Within HSE06 (partly with r²SCAN force constants) + T-matrix and Boltzmann transport, the Zn_C defect in 4H-SiC (4H polytype, hexagonal (h) C site, charge +1, 3 unpaired electrons, no free-carrier scattering, 1e20 defects/cm³, averaged over directions) (remark: the same calculation in r2SCAN missed its lab check on dopants that give free carriers; the defect's scattering is probably a little low; leaves out scattering by the defect's spin or reorientation; from a small supercell, whose images affect the defect strongly) is found to have a reduction of the lattice thermal conductivity at 300 K of 63 % and an added thermal resistivity at 300 K of 3.6 m K/kW.